Computed values

rev-vdW-DF2//r2SCAN+rVV10 gives the reaction O-H* + Hf(NMe2)4 → O-Hf(NMe2)3* + HNMe2 (Hf(NMe2)4 = tetrakis(dimethylamido)hafnium) at a full inhibitor layer of tris(dimethylamino)(methyl)silane (bound by SiMe(NMe2)3 + H* → SiC5H15N2* + C2H7N; 1.4 per nm²) on amorphous SiO$_{2}$ with 4.1 OH per 100 Å² of surface (in-plane cell area 1.45 nm²) (remark: not checked against measurements; one patch of a glass that a learned potential made; the slab has a lower form) a transition-state energy relative to the separated reactants of -0.24 eV, a transition-state energy relative to the adsorbed state of 0.57 eV, a reaction energy with the products still adsorbed, referenced to the separated reactants of -0.88 eV and an overall energy change of reaction from isolated reactants to isolated products of -0.67 eV.